PBE predicts that Hf2S8TiZr [P-42m, #111] (at 5 GPa) has a calculated band gap of 0.64 eV. In the lab, Ag3S3Sb (R3c) at ambient pressure shows a band gap of 1.9 eV (approximate). r²SCAN predicts that pyrargyrite (Ag3S3Sb) (at 2 GPa) has a calculated band gap of 0.89 eV. When unstrained HfO4Si (amorphous) is measured, the band gap is 6.0 eV. GW (G₀W₀@LDA) gives HfO4Si [F-43m, #216] (+1% biaxial strain in the (001) plane) a calculated band gap of 7.26 eV. When La2O3 (P-3m1) is measured, the band gap is 5.4 eV. PBE gives La2O3 [P6/mmm] (started as P321) a calculated band gap of 1.57 eV.